First-principles data

[ωB97M-V//ωB97X-D3(BJ)] gaseous Ir(thd)(CO)2, name: dicarbonyl(2,2,6,6-tetramethyl-3,5-heptanedionato)iridium: Ir 5d weight in the hole orbital created by vertical ionization = 77 %, Ir 6s weight in the hole orbital created by vertical ionization = 19 %, hole-orbital RMS radius (vertical ionisation) = 1.3 Å
[ωB97M-V//ωB97X-D3(BJ)] the gas-phase dissociative ionization e⁻ + PdO2 → PdO⁺ + O + 2 e⁻ (remark: not checked against measurements; a ground state's spin is unsure; spin-contaminated): thermodynamic threshold (T = 0 K) = 11.19 eV
[DFT (r2SCAN)] Sc substituting for Al at the Σ11 (113)[1-10] symmetric tilt grain boundary in L12 Al3Sc, 0.9 at/nm² of solute (remark: not checked against measurements): E_seg at the most stable site vs. the same site type in bulk Al3Sc (negative if bound) = -0.60 eV
[r²SCAN-D4//PBE0-D3(BJ)] gas-phase reaction WBr6 → WBr5 + Br (remark: spin-orbit coupling is treated only roughly): bond dissociation enthalpy at 298 K = 161.9 kJ/mol
[LAK on r²SCAN geometries] amorphous In-Ga-Zn oxide (In:Ga:Zn = 2:1:1), O atom (bonded to 1 Ga and 2 Zn; 1.74 Å from the defect) at interstitial H (charge -1; as a hydroxyl; nearest metals Ga at 2.3 Å, Ga at 2.4 Å, Zn at 2.6 Å, Zn at 2.6 Å and Zn at 2.6 Å) (remark: such values missed their lab check; a learned potential made the glass; it may ionize in a larger cell; metals trap two of the electrons, and in HSE06 such forms are almost never as stable as charge +1): ¹⁷O quadrupolar coupling constant C_Q = -4.26 MHz
[optB88-vdW//rev-vdW-DF2] the reaction CH3CH* + O* → CH3C* + OH* on Ru(10-15) (remark: the same calculation in rev-vdW-DF2 missed its lab check): reaction barrier referenced to the separately adsorbed reactants = 1.53 eV
[RPBE at r²SCAN's lattice] m-hafnium dioxide, Al_Hf-Si_Hf associate, charge -1, C1 symmetry, local vibrational mode: the 3rd highest of 3 (remark: its lab check passed, but had no case like this; may lie within the host's longitudinal optical band): harmonic wavenumber ν̃ = 831 cm-1
[PBEsol (partly with r²SCAN force constants) + T-matrix and Boltzmann transport] ZB gallium(III) arsenide, Ti_Ga, 1×10²⁰ cm⁻³ of defects in the +1 charge state, neglecting phonon-carrier scattering (remark: the same calculation in r2SCAN missed its lab check on dopants that give free carriers; the defect's scattering is probably a little low; from a small supercell, whose images affect the defect strongly): average phonon-defect relaxation rate 1/τ at 0.5 THz, force-constant change only = 0.097 ns⁻¹, average phonon-defect relaxation rate 1/τ at 1 THz, force-constant change only = 2.3 ns⁻¹, average phonon-defect relaxation rate 1/τ at 1.5 THz, force-constant change only = 23 ns⁻¹, average phonon-defect relaxation rate 1/τ at 2 THz, force-constant change only = 63 ns⁻¹, average phonon-defect relaxation rate 1/τ at 3 THz, force-constant change only = 41 ns⁻¹, average phonon-defect relaxation rate 1/τ at 4 THz, force-constant change only = 10 ns⁻¹
[LAK] BaLiGe2 (No. 62), structure optimized with r2SCAN, axes chosen so that c > a > b: ρλ along the a axis at constant λ = 24.1 ×10⁻¹⁶ Ω m², (ρ₀λ)_b, constant mean free path = 30.6 ×10⁻¹⁶ Ω m², product of bulk resistivity and electron mean free path for current along c, with constant mean free path = 411 ×10⁻¹⁶ Ω m², resistivity-mean free path product ρλ in the constant-λ approximation (from the orientationally averaged conductivity) = 39.1 ×10⁻¹⁶ Ω m²
[DFT (r2SCAN)] amorphous InGaZnO4 (cooled at 3 K/ps), O atom (bonded to 1 In, 1 Ga and 1 Zn; to 1 In, 1 Ga and 2 Zn without the defect; 3.38 Å from the defect) at an O vacancy holding one H (charge +1; as H on metal; the missing O was bonded to 2 Ga and 2 Zn; nearest metals Zn at 1.6 Å, Zn at 2.2 Å, Ga at 2.3 Å, Ga at 2.6 Å and Ga at 3.5 Å) (remark: not checked against measurements; a learned potential made the glass; without the cell's charged background, about 0.2 eV higher per unit of positive charge; with the core hole its sign may differ): initial-state oxygen 1s core-electron binding energy minus its mean value in the film without defects = 0.14 eV, initial-state ΔBE(O 1s) vs. the same atom without the defect = -0.14 eV
[HSE06 (partly with r²SCAN force constants) + T-matrix and Boltzmann transport] 4H-carborundum, Fe_i, 4H phase, neutral defect, spin moment 2 μB, defect density 1×10^20 cm^-3, orientationally averaged (remark: the same calculation in r2SCAN missed its lab check; leaves out scattering by the defect's spin or reorientation; from a small supercell, whose images affect the defect strongly): lattice thermal conductivity κL at 200 K = 235 W m⁻¹ K⁻¹, lattice thermal conductivity κL at 400 K = 116 W m⁻¹ K⁻¹, lattice thermal conductivity κL at 600 K = 83.5 W m⁻¹ K⁻¹
[scalar-relativistic Hartree-Fock] two-atom system of uncharged Rh and I in free space, most stable electronic state found, E = 0 for the dissociated atoms (remark: not checked against measurements): interatomic potential at 0.8 Å = 672.8 eV, interatomic potential at 0.9 Å = 426.0 eV, interatomic potential at 1 Å = 276.5 eV, interatomic potential at 1.1 Å = 180.2 eV, interatomic potential at 1.2 Å = 117.0 eV, interatomic potential at 1.3 Å = 76.48 eV
[RPBE + transition-state theory with r²SCAN vibrations] Al3Zr4 (No. 191), 0.2 at% Al above stoichiometry (remark: the same calculation in r2SCAN missed its lab check on diffusion in compounds; leaves out a mechanism that could be faster; a lower path may exist): local Arrhenius slope −kB ∂ln D/∂(1/T) at 300 °C for net-transport, non-tracer D of Al within the basal plane = 3.37 eV, log10 D of Al (D in cm²/s, net transport, not tracer) at 100 °C, perpendicular to the c axis = -46.8, log10 D of Al (D in cm²/s, net transport, not tracer) at 300 °C, perpendicular to the c axis = -30.9, log10 D of Al (D in cm²/s, net transport, not tracer) at 400 °C, perpendicular to the c axis = -26.5
[scalar-relativistic PBE0] two-atom system of uncharged V and Tc in free space, lowest-lying state found, central collision (b = 0), energy in the centre-of-mass frame (remark: not checked against measurements): distance of closest approach at 1 eV = 1.484 Å, distance of closest approach at 3 eV = 1.436 Å, distance of closest approach at 10 eV = 1.334 Å, distance of closest approach at 30 eV = 1.190 Å, distance of closest approach at 100 eV = 0.987 Å, distance of closest approach at 300 eV = 0.794 Å
[r²SCAN+rVV10] am-SiO2 with a surface OH concentration of 4.1 per nm², surface O atom (bonded to Si, and to Si of the adsorbate; 0.4 Å below the adsorbate-free surface's top heavy atom) beside the adsorbed product of the step O-H* + Si(OEt)4 → O-Si(OEt)3* + EtOH, adsorbed at a surface density of 0.69 × 10¹⁴ per cm² (remark: one small patch, and a learned potential made the glass; the surface is metastable, as it has a lower form; the product may have lower forms): O-Si bond distance = 1.60 Å, interatomic distance of the O-Si bond (substrate to adsorbate) = 1.62 Å
[RPBE//rev-vdW-DF2] I2 adsorbate on γ-phase TiAl(110) with Al termination (remark: the same calculation in rev-vdW-DF2 missed its lab check on binding energies): harmonic free energy of adsorption at 10 Pa and 200 °C = 0.25 eV, harmonic free energy of adsorption at 10 Pa and 300 °C = 0.48 eV, harmonic free energy of adsorption at 10 Pa and 400 °C = 0.71 eV
[optB88-vdW//rev-vdW-DF2] CH3CHCH(a) → CH3CCH(a) + H(a) on NiAl(110)-Al/Ni (remark: the same calculation in rev-vdW-DF2 missed its lab check): barrier height from the adsorbed reactant to the transition state = 0.73 eV
[r²SCAN-D4//ωB97X-D3(BJ)] gas-phase electron-impact dissociative ionization e + WOF2 → WOF⁺ + F + 2e (remark: not checked against measurements): thermodynamic threshold (T = 0 K) = 14.85 eV
[LAK on r²SCAN geometries] SiGe (space group F-43m) doped with 8.7×10²⁰ cm⁻³ P occupying 3.7% of the Ge sublattice, periodically doped ordered alloy, neutral impurities, r2SCAN cell parameters from before doping, excluding SOC (remark: the same calculation in HSE06 missed its lab check): conduction-electron optical mass m_opt = 0.397 m0, unscreened plasma frequency = 1.74 eV
[transition-state theory on r²SCAN+rVV10] H-passivated Si0.75Ge0.25(001)-(2×1) strained to the Si lattice constant (−1.0%), reaction GeH4(g) + H* → GeH3* + H2(g) (exchange with a surface group; the molecule's Ge atom gives one of its own H atoms to the leaving group, and takes the surface's) at a surface Si atom, surface cell area 2.36 nm² (remark: not checked against measurements; a higher saddle may lie on the way; one random arrangement of the alloy; other bonds change too): common logarithm of the barrier-crossing frequency per free site, in s⁻¹, from the gas at 1 Torr and 400 °C = -9.7, common logarithm of the barrier-crossing frequency per free site, in s⁻¹, from the gas at 1 Torr and 600 °C = -6.3, common logarithm of the barrier-crossing frequency per free site, in s⁻¹, from the gas at 1 Torr and 800 °C = -4.2, common logarithm of the barrier-crossing frequency per free site, in s⁻¹, from the gas at 1 Torr and 1000 °C = -2.7
[ωB97M-V//ωB97X-D3(BJ)] gaseous Cu(NH2), name: amidocopper: ΔE for cation relaxation from the neutral equilibrium structure = -0.48 eV, negative-ion energy change on relaxing from the neutral's geometry = -0.01 eV
[scalar-relativistic r²SCAN] two-atom system of uncharged Mn and Re in free space, most stable electronic state found, E = 0 for the dissociated atoms (remark: not checked against measurements): interatomic potential at 0.3 Å = 10309.0 eV, interatomic potential at 0.35 Å = 6846.0 eV, interatomic potential at 0.4 Å = 4638.6 eV, interatomic potential at 0.45 Å = 3230.0 eV, interatomic potential at 0.5 Å = 2312.7 eV, interatomic potential at 0.6 Å = 1250.4 eV
[RPBE//r²SCAN+rVV10] bare TiN(100) slab, inhibitor layer of chlorotrimethylsilane (bound by SiMe3Cl → SiC3H9* + Cl*), 1.78 nm² surface unit cell (remark: r2SCAN+rVV10 missed its lab check on layers' densities and losses; its electronic state is in doubt): reaction energy per newly adsorbed molecule as the surface density rises from 0 to 0.6 molecules/nm² = 0.31 eV, reaction energy per newly adsorbed molecule as the surface density rises from 0.6 to 1.1 molecules/nm² = 0.63 eV, reaction energy per newly adsorbed molecule as the surface density rises from 1.1 to 1.7 molecules/nm² = 1.21 eV, reaction energy per newly adsorbed molecule as the surface density rises from 1.7 to 2.2 molecules/nm² = 2.08 eV, reaction energy per newly adsorbed molecule as the surface density rises from 2.2 to 2.8 molecules/nm² = 4.83 eV
[PBEsol (partly with r²SCAN force constants) + T-matrix and Boltzmann transport] bixbyite In2O3 (Ia-3), H on O's site, charge +1, no free-carrier scattering (remark: the same calculation in r2SCAN missed its lab check on dopants that give free carriers; the defect's scattering is probably a little low; rough, as an atom is too loosely held to be harmonic): defect concentration at which κ_latt(300 K) is 10% below its defect-free value = 3.1e+19 cm^-3, defect concentration at which κ_latt(300 K) is 50% below its defect-free value = 6e+20 cm^-3